1. B on Si's site near the interface of SiO2 on Si(001) (model 3), d_int = 7.7 Å (in Si, from interface #1): TASK (remark: one site in one model; shallow levels aren't counted) stable charge state throughout the Si band gap -1 e